Simulation summary

Pb2RuCaO6 in P21/c | SevenNet-l3i5 (machine-learned potential) | heat of formation -1.42 eV per atom
InAuMgCa in Cmc21, (010) face, 15.6 Å slab | PET-OMAD-S (machine-learned potential) | surface energy 0.68 J/m²
Ni3Pt in R-3m, (11-20) face, 6.5 Å slab | BEEF-vdW (remark: doubtful: it includes the strain energy of another functional's geometry) | surface energy 1.95 J/m²
VInCaF6 in P312, neutral F self-interstitial (F(i)), 27-atom supercell | HSE06 | theoretical E_gap (HOMO-LUMO) 0.000 eV | M_tot per cell 5 μB | largest single-site spin moment (m_max) 1.469 μB